Computed values

* BaBePH [P3m1]: r2SCAN+D4 calculated smallest direct gap 2.406 eV
* trigonal uranium vanadium oxide UV₂O₆ [P3̄1m], Nb_V center, Nb doping level: 16.7%: PBEsol (remark: doubtful) density of states within about 0.4 eV of the Fermi level 0.676 states/eV per atom, spin polarisation near the Fermi level 81.99 %
* tetragonal TaPd intermetallic [P4/mmm]: r2SCAN+SOC formation energy -0.27 eV per atom
* tetragonal RhCo₂Ni₃Al₆ intermetallic [P4mm], Ir_Rh center, 1-in-4 replacement: LDA (remark: doubtful) net spin moment of the cell 0.009 μB
* β-MoB2 [R-3m], Pd substituting for Mo, 7.14% Pd: r2SCAN+SOC density of states within about 0.4 eV of the Fermi level 0.250 states/eV per atom
* triclinic As₃In₆P₂Sb [P1]: r2SCAN lattice constant a 4.322 Å, lattice constant b 7.499 Å, lattice constant c 11.45 Å
* MgHf4S8 [C2/m], P substituting for S (site 2 of 3), 1 in 16: r2SCAN lattice constant a 12.49 Å, lattice constant b 7.235 Å, lattice constant c 8.731 Å, mean distance from the doped site to its 3 nearest neighbours 2.499 Å, change in volume per atom 0.649 %
* monoclinic Pt₃SSe₇V [Pm], neutral Se_Pt center (site 3 of 3), periodic cell with 24 atoms: HISS net spin moment of the cell 3.884 μB, largest spin moment on one atom 1.862 μB